Calculated properties

O vacancy with added H near the amorphous Al₂O₃/amorphous In₃GaZn₂O₈ interface (distance from interface 1 into the amorphous In₃GaZn₂O₈: 0.4 Å) was studied in r²SCAN (remark: one site in one model; shallow levels aren't counted; the passivant doesn't stay bonded at the defect; its depth differs with its charge), where its stable charge across the gap of amorphous In3GaZn2O8 equals 3 e.